Computed values

Calculations on Hf0.5Zr0.5O2:Yb (Pca2₁, 12.5% cation-site substitution, 3.12% of O sites vacant for charge balance) (stress-free, one Hf14Zr14Yb4O62 SQS, most favourable unconstrained ferroelectric reversal path identified in a cell of 32 f.u.) with r2SCAN+rVV10 (remark: 4f levels left out) yield a saddle-point volume per cation site of 34.13 Å³ and a calculated band gap (at the transition state) of 4.12 eV.
Calculations on the gas-phase reaction BCl2(OiPr) → BCl2(OH) + propene with PBE0-D3(BJ) (remark: not checked against measurements) yield a reaction enthalpy change, ΔH_rxn (298 K) of 76.6 kJ mol⁻¹ and a ΔS(298 K, 1 bar) for the reaction of 173 J/(mol K).
With optB88-vdW//rev-vdW-DF2, we obtain for surface-bound (CH3)3CNH2 on silicon-terminated tetragonal WSi2(112) (remark: the same calculation in rev-vdW-DF2 missed its lab check) an energy of adsorption (negative = exothermic) of -1.44 eV and a formation energy w.r.t. CH4(g) + NH3(g) + H2(g) of 1.16 eV.
With ωB97M-V/C-PCM//B3LYP-D4, we obtain for aqueous-phase oxidative attack of H2O2 on the Ge–Ge bond of a Ge(OH)3-GeH3 cluster representing germanium (reactants plus 3 explicit H2O, etchant conc. 1 M, multistep oxidative route) (remark: this method missed its lab check; in ωB97M-V/SMD it lies below a neighboring minimum, so is no barrier from that side) a ΔG‡(TS1) relative to separated reactants (Ge–O formation + 2 H transfers, 25 °C) of 80.6 kJ mol⁻¹.
With ωB97M-V with measured sublimation enthalpies, we obtain for the reaction Mo(CH2CHCHCH2)3(g) + 12 NH3(g) → Mo(s) + 12 HCN(g) + 21 H2(g) (remark: this method missed its lab check) a change in enthalpy on reaction, ΔH, at 298 K of 19.52 eV.
Calculations on gaseous W(CO)2(NO) (name: dicarbonyl(nitrosyl)tungsten) with binary-encounter-Bethe (BEB) theory on Hartree-Fock orbitals with an ωB97M-V threshold (remark: not checked against measurements; Hartree-Fock's electronic state may differ from DFT's) yield an electron-impact ionization rate constant (Maxwellian EEDF, T_e = 2 eV) of 7.1e-16 m³/s, an electron-impact ionization rate constant (Maxwellian EEDF, T_e = 3 eV) of 4e-15 m³/s, an electron-impact ionization rate constant (Maxwellian EEDF, T_e = 5 eV) of 2e-14 m³/s and an electron-impact ionization rate constant (Maxwellian EEDF, T_e = 10 eV) of 9.2e-14 m³/s.
Calculations on a vacancy on In's site in bixbyite In2O3 in Ia-3 (S6-symmetric In site, charge -3, no free-carrier scattering, 1e20 defects/cm³, 300 K, relaxation-time approximation) with PBEsol (partly with r2SCAN force constants) + T-matrix and Boltzmann transport (remark: the same calculation in r2SCAN missed its lab check on dopants that give free carriers; the defect's scattering is probably a little low; a lower structure may have been missed; this charge state may not be the stable one) yield a frequency at which the cumulative κ_L reaches 50% of its total of 1.2 THz and a phonon mean free path (MFP) at which cumulative κ reaches 50% of the total of 130 nm.
With PBEsol on r2SCAN geometries, we obtain for the recoil ejection of Cl from the surface of pristine TiN(100) after an uptake of 1.4 Cl atoms nm⁻² (outermost Cl atom with 1 Cl-Ti bond to the surface, recoil along the outward surface normal, 0.71 nm² cell, 0 K) (remark: not checked against measurements) a vertical dissociation energy for removing a neutral chlorine atom at fixed geometry of 4.52 eV.